{"formula": "zinc-blende cadmium selenide", "case": "wavelength: 630, thickness: 500, diameter: 5, bias: 0, gap: HSE06, bands: semilocal", "xc": "AMSET (on r2SCAN's bands)", "mobility of electrons in the photodiode [cm²/(V s)]": 553.7, "mobility of holes in the photodiode [cm²/(V s)]": 30.0}
{"formula": "In3AsP2", "sg": "Imm2, orthorhombic", "case": "wavelength: 670, thickness: 2000, diameter: 20, bias: 3, gap: HSE06, bands: semilocal", "xc": "AMSET (on r2SCAN's bands)", "mobility of electrons in the photodiode [cm²/(V s)]": 4984.4, "mobility of holes in the photodiode [cm²/(V s)]": 168.3}
{"formula": "lithium gallate", "sg": "P4_12_12, tetragonal", "case": "wavelength: 193, thickness: 1200, diameter: 40, bias: 3, gap: HSE06, bands: semilocal", "xc": "AMSET (on r2SCAN's bands)", "mobility of electrons in the photodiode [cm²/(V s)]": 153.6, "mobility of holes in the photodiode [cm²/(V s)]": 8.6}
{"formula": "PbTh3O8", "sg": "P4/nbm, tetragonal", "case": "wavelength: 248, thickness: 2000, diameter: 80, bias: 5, gap: HSE06, bands: semilocal", "xc": "AMSET (on r2SCAN's bands)", "mobility of electrons in the photodiode [cm²/(V s)]": 22.4, "mobility of holes in the photodiode [cm²/(V s)]": 3.6}
{"formula": "Li10Au3Zn4GaAl2As10", "sg": "C2, monoclinic", "xc": "AMSET (on r2SCAN's bands)", "mobility of electrons in the photodiode [cm²/(V s)]": 1497.3, "mobility of holes in the photodiode [cm²/(V s)]": 133.1}
{"formula": "MgAl2Se4", "sg": "R-3m, rhombohedral", "xc": "AMSET (on r2SCAN's bands)", "mobility of electrons in the photodiode [cm²/(V s)]": 128.6, "mobility of holes in the photodiode [cm²/(V s)]": 23.1}
{"formula": "PbSn7O16", "sg": "P2", "xc": "AMSET (on r2SCAN's bands)", "mobility of electrons in the photodiode [cm²/(V s)]": 296.3, "mobility of holes in the photodiode [cm²/(V s)]": 2.8}
{"formula": "CoAuO2", "sg": "P6_3/mmc, hexagonal", "case": "wavelength: 530, thickness: 600, diameter: 10, bias: 0.5, gap: HSE06, bands: semilocal", "xc": "AMSET (on r2SCAN+U's bands)", "mobility of electrons in the photodiode [cm²/(V s)]": 353.6, "mobility of holes in the photodiode [cm²/(V s)]": 352.6}
{"formula": "Zn6Ge5SiAs12", "sg": "C2, monoclinic", "xc": "AMSET (on r2SCAN's bands)", "mobility of electrons in the photodiode [cm²/(V s)]": 10256.7, "mobility of holes in the photodiode [cm²/(V s)]": 674.7}
{"formula": "HgZnSe2", "sg": "Pna2_1, orthorhombic", "case": "wavelength: 670, thickness: 2500, diameter: 30, bias: 5, gap: HSE06, bands: semilocal", "xc": "AMSET (on r2SCAN's bands)", "mobility of electrons in the photodiode [cm²/(V s)]": 978.2, "mobility of holes in the photodiode [cm²/(V s)]": 16.8}
{"formula": "Tl4Ge8S3", "sg": "R-3m, rhombohedral", "case": "wavelength: 850, thickness: 1500, diameter: 20, bias: 2, gap: HSE06, bands: hse06", "xc": "AMSET (on HSE06's bands)", "mobility of electrons in the photodiode [cm²/(V s)]": 569.0, "mobility of holes in the photodiode [cm²/(V s)]": 52.0}
{"formula": "orthorhombic cesium lead chloride", "sg": "Pnma, orthorhombic", "case": "wavelength: 430, thickness: 500, diameter: 20, bias: 1.2, gap: HSE06, bands: semilocal", "xc": "AMSET (on r2SCAN's bands)", "mobility of electrons in the photodiode [cm²/(V s)]": 25.2, "mobility of holes in the photodiode [cm²/(V s)]": 28.3}
{"formula": "CaHfTeO6", "sg": "P312, trigonal", "case": "wavelength: 193, thickness: 2000, diameter: 80, bias: 5, gap: HSE06, bands: semilocal", "xc": "AMSET (on r2SCAN's bands)", "mobility of electrons in the photodiode [cm²/(V s)]": 38.4, "mobility of holes in the photodiode [cm²/(V s)]": 1.0}
{"formula": "Th5SnO12", "sg": "Pca2_1, orthorhombic", "case": "wavelength: 248, thickness: 2000, diameter: 80, bias: 5, gap: HSE06, bands: semilocal", "xc": "AMSET (on r2SCAN's bands)", "mobility of electrons in the photodiode [cm²/(V s)]": 66.9, "mobility of holes in the photodiode [cm²/(V s)]": 6.8}
{"formula": "TiSi39C40", "sg": "Pm, monoclinic", "case": "wavelength: 355, thickness: 2000, diameter: 80, bias: 5, gap: G0W0, bands: semilocal", "xc": "AMSET (on r2SCAN's bands)", "mobility of electrons in the photodiode [cm²/(V s)]": 1304.1, "mobility of holes in the photodiode [cm²/(V s)]": 237.0}
{"formula": "HgCd(CO3)2", "sg": "R-3, rhombohedral", "case": "wavelength: 248, thickness: 2000, diameter: 50, bias: 3, gap: HSE06, bands: semilocal", "xc": "AMSET (on r2SCAN's bands)", "mobility of electrons in the photodiode [cm²/(V s)]": 8.5, "mobility of holes in the photodiode [cm²/(V s)]": 1.7}
{"formula": "Rb5TaTl2As4", "sg": "Pnma", "xc": "AMSET (on r2SCAN's bands)", "mobility of electrons in the photodiode [cm²/(V s)]": 1.1, "mobility of holes in the photodiode [cm²/(V s)]": 1.1}
{"formula": "SnGeSe4", "sg": "I-4, tetragonal", "case": "wavelength: 470, thickness: 500, diameter: 20, bias: 1.2, gap: HSE06, bands: semilocal", "xc": "AMSET (on r2SCAN's bands)", "mobility of electrons in the photodiode [cm²/(V s)]": 102.8, "mobility of holes in the photodiode [cm²/(V s)]": 21.4}
{"formula": "silicon disulfide", "sg": "P4_2/nmc, tetragonal", "case": "wavelength: 248, thickness: 2000, diameter: 50, bias: 3, gap: HSE06, bands: semilocal", "xc": "AMSET (on r2SCAN's bands)", "mobility of electrons in the photodiode [cm²/(V s)]": 138.8, "mobility of holes in the photodiode [cm²/(V s)]": 34.6}
{"formula": "Y3O2NS", "sg": "P6_3mc, hexagonal", "case": "wavelength: 266, thickness: 1000, diameter: 30, bias: 2, gap: HSE06, bands: semilocal", "xc": "AMSET (on r2SCAN's bands)", "mobility of electrons in the photodiode [cm²/(V s)]": 17.7, "mobility of holes in the photodiode [cm²/(V s)]": 6.6}
{"formula": "LuYInSbO7", "sg": "Imma, orthorhombic", "case": "wavelength: 248, thickness: 2000, diameter: 50, bias: 3, gap: HSE06, bands: semilocal", "xc": "AMSET (on r2SCAN's bands)", "mobility of electrons in the photodiode [cm²/(V s)]": 57.6, "mobility of holes in the photodiode [cm²/(V s)]": 8.0}
{"formula": "Cd4SeS3", "sg": "P-4m2, tetragonal", "case": "wavelength: 405, thickness: 500, diameter: 20, bias: 1.2, gap: HSE06, bands: semilocal", "xc": "AMSET (on r2SCAN's bands)", "mobility of electrons in the photodiode [cm²/(V s)]": 317.9, "mobility of holes in the photodiode [cm²/(V s)]": 17.4}
{"formula": "AlGe8Sb", "sg": "Imm2, orthorhombic", "xc": "AMSET (on HSE06's bands)", "mobility of electrons in the photodiode [cm²/(V s)]": 14737, "mobility of holes in the photodiode [cm²/(V s)]": 5216.6}
{"formula": "K3Na3Sc2In4O12", "sg": "C2/m, monoclinic", "case": "wavelength: 248, thickness: 2000, diameter: 50, bias: 3, gap: HSE06, bands: semilocal", "xc": "AMSET (on r2SCAN's bands)", "mobility of electrons in the photodiode [cm²/(V s)]": 104.5, "mobility of holes in the photodiode [cm²/(V s)]": 3.8}